Simulation summary

Crystal, Case, Theory, Remark, Bader net charge on the supported cluster (positive = electron-deficient) [e], Adhesion energy relative to the free cluster frozen in its supported geometry (positive = bound) [eV]
3-atom Ru cluster on the clean TiSi2 (C54) (001) surface, "lowest-energy motif found, surface reactions not excluded", r2SCAN+rVV10, "may include a change of the surface itself; it reacts with the surface, and a lower structure may well be missing; the thin slab distorts; the surface is metastable, as it has a lower form", -4.08, 21.01